Q: What does r2SCAN+rVV10 give for the reaction Hf(OtBu)4 → Hf(OtBu)3* + OtBu* (Hf(OtBu)4 = tetrakis(tert-butoxo)hafnium) at a full inhibitor layer of butanal (bound by butanal → C4H7O* + ½ H2; 3.8 per nm²) on clean Ru(0001) surface (1.57 nm² periodic slab model) (remark: the inhibitors move aside, over an unknown barrier)?
A: The Bader net atomic charge of the reacting Ru at the saddle point is 0.19 e, the Bader net atomic charge of the reacting Hf at the saddle point is 2.64 e and the Bader net atomic charge of the reacting O at the saddle point is -1.13 e.